{"compound": "orthorhombic MgZr3Ir2NiAl2", "space_group": "Amm2", "method": "optB88-vdW", "remark": "doubtful: it includes the strain energy of another functional's geometry", "enthalpy of formation [eV per atom]": -0.8}